First-principles data

Task: estimate the HSE06 on r²SCAN geometries result for a Zn atom (neighbours O at 1.92, 1.96, 1.99 and 2.20 Å; H at 1.68 Å; nearest metal Ga at 2.99 Å; 1.68 Å from the defect) at interstitial H (charge 0; as H on metal; nearest metals Zn at 1.7 Å, Ga at 2.1 Å, Ga at 2.6 Å, In at 2.9 Å and In at 3.3 Å) in amorphous phase of InGaZnO4 (3 K/ps quench) (remark: a learned potential made the glass; the structure isn't a minimum in HSE06; this form is never the stable one in HSE06).
Answer: s contribution to the local spin moment in the PAW sphere -0.013 electrons, p component of the local spin magnetization in the PAW sphere -0.001 electrons and atomic d spin population ρd within the PAW radius 0.093 electrons